Calculated properties

formula & system & theory & remark & electron SBH at the interface on the tail side of the polarization vector [eV] & electron injection barrier at the electrode to which the polarization points [eV] & hole barrier height for polarization directed away from the interface [eV] & φ$_{Bp}$ at the interface where P points from the film into the electrode [eV] \\
\hline
polar o-phase (Pca21) ZrO$_2$(001) capacitor with VO$_2$-terminated SrVO$_3$(001) top and bottom electrodes shorted together & 8 cation planes thick, cubic perovskite SrVO3 strained to fit the film, abrupt single-domain model, polarization counted from cubic fluorite & RPBE on r2SCAN+rVV10 geometries & the same calculation in HSE06 missed its lab check; the electrode is strained by up to 6.3%; an electrode reconstructed; sensitive to spin & 1.13 & 2.18 & 2.83 & 1.79 \\
a shorted capacitor of tetragonal (P4mm) PbTiO3 (001) between Pt(001) electrodes & 17 cation planes thick, ending in PbO, fcc Pt strained to fit the film, abrupt single-domain model, with La in place of all the outermost cations at its top interface, polarized away from the top interface & TASK on r2SCAN+rVV10 geometries & the same calculation in HSE06 missed its lab check; a band edge is near the Fermi level in r2SCAN+rVV10, so carriers may spill into the film & 2.12 & 1.15 & 0.41 & 1.38 \\
hexagonal wurtzite Al$_{0.75}$Y$_{0.25}$N(0001) slab between the N-terminated (111) surfaces of two TaN electrodes shorted together & 8 cation planes thick, ordered alloy with zigzag chains of the rarer cation, rock-salt TaN strained to fit the film, abrupt single-domain model & LDA on r2SCAN+rVV10 geometries & the same calculation in HSE06 missed its lab check; the electrode is strained by up to 7.8%; an electrode reconstructed & 0.89 & 1.16 & 1.85 & 1.58 \\
shorted SrRuO$_3$(001)/PbTiO$_3$(001)/SrRuO$_3$(001) MFM stack (tetragonal P4mm ferroelectric, RuO$_2$ electrode termination) & 13 cation planes thick, ending in PbO, cubic perovskite SrRuO3 strained to fit the film, abrupt single-domain model & RPBE on r2SCAN+rVV10 geometries & the same calculation in HSE06 missed its lab check; a band edge is near the Fermi level in r2SCAN+rVV10, so carriers may spill into the film & 1.00 & 0.01 & 0.70 & 1.68 \\
hexagonal wurtzite GaN(0001) slab between the Ti-terminated (111) surfaces of two TiC electrodes shorted together & 8 cation planes thick, rock-salt TiC strained to fit the film, abrupt single-domain model & HSE06 band edges on the r2SCAN+rVV10 line-up & this method missed its lab check; a band edge is near the Fermi level in r2SCAN+rVV10, so carriers may spill into the film; in GaN, electron barriers came out too high and hole barriers too low & 0.38 & 1.31 & 2.87 & 1.93 \\
IrAl(001)/PbTiO$_3$(001)/IrAl(001) capacitor (P4mm film, Ir-terminated electrodes) under short-circuit boundary conditions & 17 cation planes thick, ending in PbO, CsCl-type IrAl strained to fit the film, abrupt single-domain model & PBEsol on r2SCAN+rVV10 geometries & the same calculation in HSE06 missed its lab check; the electrode is strained by up to 8.3%; sensitive to the k-mesh & 0.68 & 0.64 & 1.01 & 1.04 \\
short-circuited NbN(111)/Pca2_1-Hf$_{0.5}$Zr$_{0.5}$O$_2$(001)/NbN(111) heterostructure with each electrode terminated by its N plane & 8 cation planes thick, ordered alloy, rock-salt NbN strained to fit the film, abrupt single-domain model, polarization counted from cubic fluorite & RPBE on r2SCAN+rVV10 geometries & the same calculation in HSE06 missed its lab check; an electrode reconstructed & 1.88 & 3.18 & 2.36 & 1.06 \\
shorted SrIrO$_3$(001)/KNbO$_3$(001)/SrIrO$_3$(001) MFM stack (tetragonal P4mm ferroelectric, IrO$_2$ electrode termination) & 17 cation planes thick, ending in KO, cubic perovskite SrIrO3 strained to fit the film, abrupt single-domain model & spin-polarized r2SCAN+rVV10 on geometries relaxed without spin & the same calculation in HSE06 missed its lab check; sensitive to spin & 1.25 & 0.31 & 0.73 & 1.66 \\